{"formula": "surface reaction Ir(CH₂CHCH₂)₂(CH₂CHCH)_ads → Ir(CH₂CHCH₂)₂_ads + CH₂CHCH_ads over Ir(100)", "xc": "rev-vdW-DF2", "remark": "this method puts whole depositions too far uphill", "surface reaction energy ΔE, each adsorbate in its own cell [eV]": -0.70}